DFT results

| formula | case | theory | result |
|---|---|---|---|
| Ru substituting for Sc at the Σ5 (310)[001] symmetric tilt grain boundary in L12 Al<sub>3</sub>Sc | solute coverage of 1.89 nm⁻² | r2SCAN | nearest-neighbour Ru–Al spacing (minimum) 2.41 Å; nearest-neighbour Ru–Sc spacing (minimum) 2.61 Å; grain boundary expansion relative to the clean boundary, measured along the boundary normal -0.07 Å |
| substitutional Ru on the Al site at the Σ5(310)[001] symmetric tilt grain boundary of CsCl-type NiAl | solute coverage of 1.29 nm⁻² | r2SCAN | nearest-neighbour Ru–Al spacing (minimum) 2.37 Å; nearest-neighbour Ru–Ni spacing (minimum) 2.58 Å; grain boundary expansion relative to the clean boundary, measured along the boundary normal 0.00 Å |